VASP (PBEsol) predicts that AuCu (B2) at Cu richness 0 has a contribution of {100} facets to the total surface area of 11.8 %, an exposure percentage of the dominant crystal planes of 87.5 %, a spread of the work function Φ of 22 meV and an average surface stress τ_avg of -1.60 N/m.
PBE surface energies in the Wulff construction predicts that CuZn (B2) at Zn richness 0.7 has a contribution of {100} facets to the total surface area of 15.2 % and an exposure percentage of the dominant crystal planes of 41.6 %.
Our DFT code (PBE, five facets) predicts that crystalline YAu (B2) at Au-richness level 0.73 has a contribution of {100} facets to the total surface area of 1.45 %, a spread of the work function Φ of 173 meV and an average surface stress τ_avg of 1.09 N/m.
PBE surface energies in the Wulff construction gives ZrN (B1) at N richness 0.5 a contribution of {100} facets to the total surface area of 83.0 %.
PBE surface energies in the Wulff construction gives L12-structured Ir3Nb with the Nb-richness parameter set to 0.46 a contribution of {100} facets to the total surface area of 16.1 % and an exposure percentage of the dominant crystal planes of 58.2 %.
Our DFT code (PBE, five facets) gives L12-structured Al3Sc with the Sc-richness parameter set to 0.5 a contribution of {100} facets to the total surface area of 25.8 %, an exposure percentage of the dominant crystal planes of 50.0 %, an average work function Φ_avg of 4.06 eV and an average surface stress τ_avg of 1.28 N/m.
Our DFT code (PBE, five facets) gives crystalline NbC (B1) at C-richness level 0.2 a contribution of {100} facets to the total surface area of 94.1 %, an average work function Φ_avg of 3.73 eV, a spread of the work function Φ of 162 meV and an average surface stress τ_avg of 3.75 N/m.
PBE surface energies in the Wulff construction gives RhIn (B2) at In richness 0.55 a contribution of {100} facets to the total surface area of 0.000 % and an exposure percentage of the dominant crystal planes of 44.8 %.
PBE surface energies in the Wulff construction predicts that L12-structured Zr3Al with the Al-richness parameter set to 1 has a contribution of {100} facets to the total surface area of 28.4 %.
Our DFT code (PBE, five facets) gives crystalline TiW (B2) at W-richness level 0.2 a contribution of {100} facets to the total surface area of 81.8 %, an average work function Φ_avg of 3.35 eV and an average surface stress τ_avg of 0.489 N/m.
Our DFT code (PBE, five facets) predicts that crystalline AuIn2 (C1) at In-richness level 0.2 has a contribution of {100} facets to the total surface area of 0.000 %, a spread of the work function Φ of 127 meV and an average surface stress τ_avg of 0.820 N/m.
PBE surface energies in the Wulff construction predicts that L12-structured Ir3V with the V-richness parameter set to 0.7 has a contribution of {100} facets to the total surface area of 16.8 % and an exposure percentage of the dominant crystal planes of 57.3 %.